Computed values

GeMgP2 in I-42d, Ta on the Mg site, 10% Ta doping by r2SCAN meta-GGA → lattice constant a 5.732 Å, lattice constant c 10.75 Å, mean distance from the doped site to its 4 nearest neighbours 2.414 Å, change in volume per atom 0.067 %
Br6LiRb2V in P-3m1, neutral interstitial Li, cell size N_atoms = 30 by GGA-PBEsol → density of states within about 0.4 eV of the Fermi level 0.372 states/eV per atom, spin polarisation near the Fermi level 100 %, net spin moment of the cell 7 μB, largest spin moment on one atom 2.116 μB
AlGa3SeTe5(010) in Cm, 4.1 Å thick by GAM → theoretical smallest direct gap 1.577 eV
L12 TiPt3 in Pm-3m, Pb substituting for Ti, 1 in 8 by r2SCAN+rVV10 (remark: doubtful) → density of states within about 0.4 eV of the Fermi level 0.556 states/eV per atom
CN5NbZr5 in P4/mmm, Ta on the Nb site, 1 of 4 replaced by BEEF-vdW → density of states within about 0.4 eV of the Fermi level 0.303 states/eV per atom
MgHfPtZn in F-43m, (110) surface, 6.8 Å film by PET-OMAD-S (machine-learned potential) → surface energy 1.42 J/m²
P7Ru12Sc2 in P-6, Cl on the P site (7-fold site), 1 of 14 replaced by SevenNet-l3i5 (machine-learned potential) → substitution energy 3.12 eV
BaAgSbSe3 in P21/m, (110) surface, 11.3 Å film by rev-vdW-DF2 (remark: doubtful: it includes the strain energy of another functional's geometry) → surface energy 0.53 J/m²